HfTa4VC4 (space group R-3m), neutral V vacancy, 40-atom cell, from the pure elements
functional: GGA-PBEsol
energy of formation: 5.12 eV

reidite (ZrSiO4)
functional: DD-r2SCANH
calculated maximum bandgap in the neighbourhood of the Fermi energy: 6.825 eV
calculated electronic gap between occupied and empty levels: 6.825 eV
experiment: ZrSiO4 (phase not stated): band gap 6.5 eV (approximate)